the CSi3 (11-20) surface (#156) (5.1 Å thick layer) was studied in optB88-vdW, where its surface energy σ equals 1.16 J m-2.